With DFT-r2SCAN, we obtain for a Zn atom (bonded to 4 O; 3.52 Å from the defect) at interstitial H (charge -1; as H on metal; nearest metals Ga at 1.6 Å, In at 2.2 Å, Zn at 3.5 Å, Zn at 3.8 Å and In at 4.0 Å) in low-density amorphous InGaZnO4 (4.75 g/cm³) (remark: such values missed their lab check; a learned potential made the glass; usually not the lowest form at this charge) a C_Q(⁶⁷Zn) of 22.5 MHz and a quadrupole asymmetry parameter η of 0.44. With LAK on r2SCAN geometries, we obtain for a Zn atom (bonded to 4 O; 3.76 Å from the defect) at an O vacancy holding one H (charge +1; as H on metal; the missing O was bonded to 3 In and 1 Zn; nearest metals Zn at 2.0 Å, In at 2.1 Å, In at 2.2 Å, In at 2.7 Å and Zn at 2.8 Å) in In-Zn-O in the amorphous phase (In:Zn at. ratio 1:3) (remark: such values missed their lab check; a learned potential made the glass) a C_Q(⁶⁷Zn) of 9.8 MHz. Calculations on a Zn atom (bonded to 5 O at 1.94 to 2.47 Å) in amorphous In-Ga-Zn oxide (In:Ga:Zn = 5:1:6) (defect-free, quenched sample 3) with DFT-r2SCAN (remark: such values missed their lab check; a learned potential made the glass) yield a C_Q(⁶⁷Zn) of 18.3 MHz and a quadrupole asymmetry parameter η of 0.84. With DFT-r2SCAN, we obtain for a Zn atom (bonded to 4 O; 2.57 Å from the defect) at an O vacancy (charge +2; the missing O was bonded to 1 In and 3 Zn; nearest metals Zn at 2.0 Å, Zn at 2.3 Å, In at 2.4 Å, Zn at 2.6 Å and Zn at 3.3 Å) in amorphous InGaZnO_x (In/Ga/Zn molar ratio 1/1/4) (remark: such values missed their lab check; a learned potential made the glass) a C_Q(⁶⁷Zn) of 20.3 MHz and a quadrupole asymmetry parameter η of 0.42.